Computed values

At the rev-vdW-DF2 level, the reaction Pt(CH3)3(Cp)* → Pt(CH3)2(Cp)* + CH3* on Si-terminated PtSi(011) (axes b < a < c) precovered with 5.7 I per nm² (1.58 nm² cell) (remark: the surface itself rearranges) shows a d(Pt–C) at the transition state for the bond being cleaved of 2.33 Å, a modulus of the imaginary harmonic frequency of the transition structure on a rigid slab of 314 1/cm, a net Bader charge on the adsorbate in the activated complex of 0.10 e and a zero-point vibrational energy correction to the forward reaction barrier of -0.03 eV.